Computed values

Q: What does LAK on r²SCAN geometries give for an O atom (bonded to 2 Ga and 1 Zn; to 2 Ga and 2 Zn without the defect; 3.96 Å from the defect) at interstitial H (charge -1; as H on metal; nearest metals In at 1.8 Å, In at 1.9 Å, Zn at 2.8 Å, Zn at 3.0 Å and Zn at 3.3 Å) in amorphous InGaZnO4 of low density (5.24 g/cm³) (remark: such values missed their lab check; a learned potential made the glass; usually not the lowest form at this charge; includes a lasting rearrangement of the glass)?
A: The ¹⁷O quadrupolar coupling constant C_Q is 5.08 MHz.